Simulation summary

Task: estimate the ωB97M-V/SMD//B3LYP-D4 result for the aqueous cleavage of the Ge-Ge bond of Ge(OH)2F-GeH3 (a cluster model of germanium) by F⁻ (3 further explicit waters, etchant at 1 mol/L, associative path) (remark: this method missed its lab check; the change with temperature is unreliable; B3LYP-D4 and ωB97M-V disagree, so the saddle may be misplaced; a lower path may exist; ωB97M-V's barriers for Ge and SiGe are far above those from measured etch rates).
Answer: Gibbs energy barrier at 80 °C (largest rise from the reactants or any minimum reached first) 152.4 kJ/mol and log10 of the Eyring rate per bond in s⁻¹ (80 °C, 1 mol/L of etchant) -9.7

Task: estimate the r2SCAN+rVV10//rev-vdW-DF2 result for CH3CH2I* → CH3CHI* + H* on Cp-precovered Mo(110) (2.3 Cp/nm²) (surface cell area 1.75 nm²) (remark: the same calculation in rev-vdW-DF2 missed its lab check on clean surfaces' barriers; the clean surface's value is doubtful; only an estimate, as no saddle converged; a reactant or product has no intact minimum; the clean surface's cell may differ in width; further bonds break past the saddle).
Answer: energy of the transition state less that on the clean surface, both relative to the gas 0.05 eV

Q: What does HSE06 on r2SCAN geometries give for an interstitial Sn in organosilicate glass (SiCOH) where methyl groups number one-third of the Si atoms (Fermi energy at midgap) (remark: not checked against measurements; the glass is a bond-switching model; a higher charge may be more stable; no lower charge was tried)?
A: The most stable charge state is 1 e.

Task: estimate the DD-PBE0 result for the Cl_O defect in a-In-Ga-Zn-O with a cation ratio of In:Ga:Zn = 10:1:1 (at an O site with original In–O bond lengths of 2.01, 2.12 and 2.14 Å) (remark: a learned potential made the glass; not checked against measurements; one site in one model; includes a lasting rearrangement of the glass).
Answer: reaction energy of filling the O vacancy (negative if favourable) (from ½Cl2, charge 0 when empty and +1 when filled, Fermi level at the conduction band minimum) -1.43 eV and reaction energy of filling the O vacancy (negative if favourable) (from ½Cl2, charge +2 when empty and +1 when filled, Fermi level at the conduction band minimum) -2.32 eV

Q: What does harmonic transition-state theory on r2SCAN+rVV10//rev-vdW-DF2 give for the reaction Rh(CH2CHCHCH2)(Cp)* → Rh(CH2CHCCH2)(Cp)* + H* on Rh(111) precovered with 1.9 (Cp) per nm² (1.57 nm² cell) (remark: the same calculation in rev-vdW-DF2 missed its lab check on clean surfaces' barriers; DFT didn't follow the whole path; the slab's lower magnetic state isn't used; may be too fast, as any rise to the separated fragments isn't counted)?
A: The log10 of the reaction probability per collision from the gas (300 °C, if the layer doesn't block it) is 0.0.

Task: estimate the DD-PBE0 on HSE06 geometries result for an Os dopant on an Al site in aluminum nitride (AlN) (charge 0, spin 1/2, about Cs symmetry, nucleus: Al with 4 N at 1.88 to 1.90 Å, 3.15 Å from the atom with the most spin, mean of 2 alike) (remark: the isotropic part lacks core polarization).
Answer: isotropic ²⁷Al hyperfine coupling a 18.6 MHz and axial ²⁷Al hyperfine coupling b (A∥ = a + 2b) 1.08 MHz

Q: What does CCSD(T)//ωB97X-D3(BJ) give for the gas-phase protolysis Ta(CH3)Cl2F2 + HF → TaCl2F3 + CH4 (remark: the same calculation in ωB97M-V missed its lab check on activation energies; its basis overbinds saddles with such heavy atoms, so the barrier is probably too low)?
A: The activation enthalpy at 298 K (from separated reactants, singlet path) is 13.1 kJ/mol.

Task: estimate the r2SCAN+rVV10 result for the bottom Pt(111) / wurtzite Al0.67Sc0.33N (0001) / top Au(111) capacitor at short circuit (8 cation planes thick, ordered alloy with zigzag chains of the rarer cation, fcc Pt and fcc Au strained to fit the film, abrupt single-domain model, polarized away from the top interface, at the interface that the polarization points away from) (remark: not checked against measurements).
Answer: distance from the film's outermost cations to the electrode's first plane 2.75 Å, buckling of the electrode's first plane 0.34 Å, Bader charge of the nearer half of the electrode 0.99 e/nm², mean Bader charge of the film's outermost N -1.89 e and greatest height of the film's N beyond its outermost cations 0.56 Å

Q: What does r2SCAN give for an O atom (bonded to 3 Ga; 2.72 Å from the defect) at an O vacancy holding one H (charge +1; as H on metal; the missing O was bonded to 3 Ga; nearest metals Ga at 1.6 Å, Ga at 1.9 Å, Ga at 3.0 Å, Ga at 3.2 Å and Ga at 3.6 Å) in Ga-Zn-O in the amorphous phase (Ga:Zn at. ratio 5:1) (remark: such values missed their lab check; a learned potential made the glass; includes a lasting rearrangement of the glass)?
A: The quadrupole coupling C_Q of ¹⁷O is 6.76 MHz and the field-gradient asymmetry η is 0.36.

Q: What does HSE06 give for interstitial Ag in ceria (CeO2) (Fm-3m) (remark: a lower state may be missing; a charge may not be stable; this method missed its lab check on levels)?
A: The zero phonon line (electron capture at charge +2) is 2.67 eV, the relaxation energy (electron capture at charge +2) is 0.73 eV, the mean phonon energy (electron capture at charge +2) is 52 meV, the lower bound on the Huang Rhys factor (electron capture at charge +2) is 13.9, the classical barrier to nonradiative capture (electron capture at charge +2) is 1.30 eV and the emission peak if radiative (electron capture at charge +2) is 1.95 eV.

Q: What does RPBE//r2SCAN+rVV10 give for the reaction N-H* + GeH4 → N-GeH3* + H2 (first ligand exchange) on β-Si3N4(0001) with respective NH2 and NH surface densities of 6.0 and 6.0 nm⁻² (1.50 nm² supercell) (remark: not checked against measurements)?
A: The adsorption energy before reaction (negative if bound) is 0.19 eV, the reaction energy (from the separated reactants to the separated products) is 0.37 eV, the reaction energy (from the separated reactants to the adsorbed products, before desorption) is 0.41 eV and the desorption energy of the gaseous product is -0.04 eV.

Task: estimate the HSE06 result for a Tc dopant on a Ti site in rutile (titanium dioxide) (total spin moment of 2 μB in the -1 charge state and 3 μB in the -2 charge state) (remark: other motions may carry the capture; depends on the cell's size; the host also self-traps holes; from an extrapolated curve; such barriers missed their lab check, and real ones can be far lower).
Answer: Marcus capture barrier (hole capture at charge -2) 1.51 eV

Task: estimate the RPBE result for substitution of Ti by W at the coherent interface formed by C54 TiSi2(001) and the O-terminated (0001) surface of α-quartz SiO2 (solute density one per 0.59 nm², 1:1 coincidence cell, 0.1° rotation, SiO2 strained by -2.9% and -3.4%, cell setting with a shortest and c longest) (remark: not checked against measurements; an idealized interface, with no sites tried inside the SiO2).
Answer: segregation energy from a substitutional site in bulk TiSi2 (negative if bound) (most stable site) 0.16 eV

Task: estimate the r2SCAN with HSE06 band edges result for Na on Zr's site in ZrSiO4 (I41/amd) (remark: the host's gap may be too narrow; the carriers probably lie mostly on the host's atoms).
Answer: transition level above valence band (+1/-1) 0.91 eV and transition level below conduction band (+1/-1) 5.54 eV

Task: estimate the RPBE//rev-vdW-DF2 result for the surface step AlH2(acac)* → AlH2* + acac* on the Co(0001) surface (acac: acetylacetonate) (remark: the path may rise further; only an estimate, as no saddle converged; a reactant or product has no intact minimum).
Answer: energy of the transition state relative to the gas-phase reactant 1.19 eV

Q: What does r2SCAN on r2SCAN+rVV10 geometries give for a surface Hf atom (bonded to 7 O, and to F of the adsorbate; 2.4 Å below the adsorbate-free surface's top heavy atom) beside reacted XeF2 (split into Xe (with no bond to the surface) and 2 × F (on Hf)) on hydroxylated (-111) surface of monoclinic HfO2 (2.3 terminal OH/nm², 2.3 bridging OH/nm², 2.3 H2O/nm²) (surface coverage 0.76 nm⁻²) (remark: other products may be lower)?
A: The Bader charge of Hf (ground state) is 2.66 e and the Bader charge of Hf (with the core hole, counting its charge) is 2.80 e.

Task: estimate the r2SCAN+rVV10 result for a shorted capacitor of tetragonal (P42/nmc) HfO2 (100) between RuAl(110) electrodes (8 cation planes thick, clamped to the polar phase's lattice, pseudocubic indices, fourfold axis in the plane along the polar phase's long axis, CsCl-type RuAl strained to fit the film, abrupt single-domain model, at the wider of its two interfaces) (remark: not checked against measurements; the film's middle turned polar; the film reconstructed here).
Answer: areal density of contacts from the film's Hf to the electrode's Ru 11.5 per nm², shortest length of contacts from the film's Hf to the electrode's Ru 2.66 Å, mean length of contacts from the film's Hf to the electrode's Ru 2.99 Å, areal density of contacts from the film's Hf to the electrode's Al 12.7 per nm², shortest length of contacts from the film's Hf to the electrode's Al 3.01 Å and mean length of contacts from the film's Hf to the electrode's Al 3.17 Å

Q: What does LC-ωPBE-D3(BJ)/SMD//B3LYP-D4 with no outer waters give for the aqueous conversion of [Co(C6H5N3)2(H2O)4]²⁺ (octahedral, quartet, ligand bound by 2 ring N, protonated at ring N ×2) to [Co(C6H5N3)2(H2O)3]²⁺ (trigonal bipyramidal, quartet, ligand bound by 2 ring N, protonated at ring N ×2) (balanced by liquid water; ligand, in any protonation state: benzotriazole) (remark: not checked against measurements)?
A: The standard Gibbs energy change at 25 °C is 17.5 kJ/mol.

Task: estimate the r2SCAN result for an O atom (bonded to 1 In, 1 Ga and 1 Zn; 3.73 Å from the defect) at an O vacancy holding one H (charge -1; as H on metal; the missing O was bonded to 2 In, 1 Ga and 1 Zn; nearest metals In at 1.7 Å, Zn at 2.2 Å, Ga at 2.3 Å, In at 3.1 Å and Ga at 3.4 Å) in amorphous phase of In-Ga-Zn-O with 2:3:1 cation stoichiometry (remark: such values missed their lab check; a learned potential made the glass; it may ionize in a larger cell; metals trap two of the electrons, and in HSE06 such forms are almost never as stable as charge +1).
Answer: quadrupole coupling C_Q of ¹⁷O 3.19 MHz and field-gradient asymmetry η 0.70

Q: What does detailed balance with unit sticking on rev-vdW-DF2 give for AlH(N(CH3)2)2 adsorbed on Al/Cu-terminated θ-CuAl2(101) (remark: this method missed its lab check on binding energies)?
A: The log10 of the desorption rate constant in s⁻¹ (200 °C) is -4.5, the log10 of the desorption rate constant in s⁻¹ (300 °C) is -0.4 and the log10 of the desorption rate constant in s⁻¹ (400 °C) is 2.5.

Q: What does RPBE on rescaled r2SCAN geometries give for I trapped at a vacancy of Ti in titanium trialuminide (TiAl3) (No. 139) (I coordinated by 3 Ti and 9 Al, one Al displaced from its site onto the Ti sublattice, vacancy formation energy included, I from HI with H2 as by-product, removed Ti referenced to elemental Ti) (remark: not checked against measurements)?
A: The solution energy (without zero-point energy) is 4.62 eV and the solution energy (with zero-point energy from r2SCAN) is 4.64 eV.

Task: estimate the ωB97M-V/SMD//B3LYP-D4 result for the aqueous Si-N bond scission in Si(SiH3)2(NH2)-NHSiH3, a silicon-rich nitride cluster, by HF (1 M etchant, 3 more waters treated explicitly, associative channel) (remark: this method missed its lab check; probably overstates the barrier, as another protonated group would leave first; a lower path may exist; ωB97M-V's Si-N barriers are far below those from measured etch rates).
Answer: gas-phase electronic part of the Gibbs energy barrier at 25 °C 65.4 kJ/mol, continuum solvation part of the Gibbs energy barrier at 25 °C 14.4 kJ/mol, zero-point part of the Gibbs energy barrier at 25 °C -11.2 kJ/mol, thermal enthalpy part of the Gibbs energy barrier at 25 °C -4.1 kJ/mol and entropic (-TΔS) part of the Gibbs energy barrier at 25 °C 7.5 kJ/mol

Task: estimate the r2SCAN result for In on Ge's site next to interstitial F in diamond-cubic Ge (Fd-3m) (at the measured lattice, charge 0, atom: Ge with 1 F at 1.85 Å and 3 Ge at 2.42 to 2.43 Å, 1.8 Å from the defect).
Answer: Bader charge of Ge (ground state) 0.45 e and change in the Bader charge of Ge (from the perfect crystal) 0.45 e

Task: estimate the HSE06 result for the O-O pair (O(S)–O(S)) in molybdenite (molybdenum disulfide) (No. 194) (2H polytype, at the measured lattice, charge 0, D3h symmetry, local vibrational mode: the highest of 4, shared by the defect's O and O).
Answer: harmonic wavenumber 674 cm-1

Q: What does r2SCAN give for the 15 O atoms (those within 4 Å of the defect) at an O vacancy holding one H (charge -1; as H on metal; the missing O was bonded to 1 In, 1 Ga and 2 Zn; nearest metals In at 1.6 Å, Ga at 1.6 Å, Zn at 2.5 Å, Ga at 2.9 Å and Zn at 2.9 Å) in amorphous phase of In-Ga-Zn-O with 1:1:2 cation stoichiometry (remark: not checked against measurements; a learned potential made the glass; metals trap two of the electrons, and in HSE06 such forms are almost never as stable as charge +1; without the cell's charged background, about 0.2 eV higher per unit of positive charge)?
A: The mean initial-state O 1s binding-energy shift (relative to the same atoms without the defect) is -0.16 eV.

Q: What does r2SCAN+rVV10//rev-vdW-DF2 give for the reaction Hf(CH3O)(MeCp)(CH3)* → Hf(MeCp)(CH3)* + CH3O* on Hf/N-terminated HfN(100) (remark: this method puts whole depositions too far uphill)?
A: The reaction energy (each species adsorbed separately) is 0.42 eV.

Task: estimate the HSE06 on r2SCAN geometries result for an O atom (bonded to 2 In and 2 Zn; 3.18 Å from the defect) at interstitial H (charge -1; as H on metal; nearest metals In at 1.9 Å, In at 2.0 Å, In at 2.6 Å, In at 3.2 Å and In at 3.5 Å) in In-Zn-O in the amorphous phase (In:Zn at. ratio 1:1) (remark: such values missed their lab check; a learned potential made the glass; usually not the lowest form at this charge; the sign means little, as η is near 1).
Answer: quadrupole coupling C_Q of ¹⁷O 3.59 MHz

Task: estimate the ωB97M-V/SMD//B3LYP-D4 result for the silicon nitride wet-etch step in which H2O cleaves the Si-N bond of the model cluster Si(OH)3-NHSiH3 in aqueous solution (associative pathway in pure water, 4 extra explicit H2O) (remark: this method missed its lab check).
Answer: Gibbs energy of the product complex relative to the separated reactants (25 °C) -15.8 kJ/mol

Task: estimate the r2SCAN+rVV10 result for a loss peak (mostly the O-H stretch of weakly hydrogen-bonded OH bonded to Si; the lower in wavenumber of 2 such) in the infrared difference spectrum (after less before, reacting groups only, field normal to the surface, 20 cm-1 line width) of the step O-H* + Hf(MeCp)2Me(OMe) → O-Hf(MeCp)2Me* + MeOH on Q³ α-cristobalite SiO2(101) surface (4.9 SiOH nm⁻²) (cell area 1.6 nm²) (remark: such values missed their lab check in r2SCAN+rVV10; the product may have lower forms).
Answer: harmonic wavenumber 3697 cm-1

Q: What does PBEsol ΔSCF on r2SCAN geometries give for an added Al atom (bonded to 2 O at 1.71 to 1.84 Å and 2 N at 1.90 to 1.91 Å; 1.0 Å outside the electrode's outer plane) at Al on Ti's site (1.0 Å outside the electrode's outer plane) in a stack of (010)-oriented monoclinic ZrO2 between two (001)-oriented TiN electrodes with O added at an areal density of 5.5 nm⁻² (remark: atoms' shifts narrowly missed their lab check; one small model of the interface; atoms move off their sites; the oxide's binding energies are probably too high)?
A: The core-level Al 2p binding energy (from the Fermi level, calibrated to one measured line) is 73.80 eV.

Q: What does r2SCAN with half a core hole give for an O atom (of a hydroxyl; neighbours Ga at 1.88 Å (which has 4 O), In at 2.14 Å (5 O); H at 1.007 Å; 1.01 Å from the defect) at interstitial H (charge +1; as a hydroxyl; nearest metals Ga at 2.4 Å, In at 2.7 Å, In at 2.7 Å, Ga at 3.0 Å and Zn at 3.3 Å) in amorphous phase of In-Ga-Zn-O with 1:3:2 cation stoichiometry (1 eV broadening, energies calibrated against the measured ZnO peak) (remark: not checked against measurements; a learned potential made the glass)?
A: The peak cross-section of the O K-edge absorption (the only peak) is 1.48 Mb.

Task: estimate the ωB97M-V with measured sublimation enthalpies result for the balanced reaction PtF6(g) + 3 HCHO(g) ⟶ Pt(s) + 6 HF(g) + 3 CO(g) (remark: this method missed its lab check).
Answer: reaction enthalpy at 298 K -11.19 eV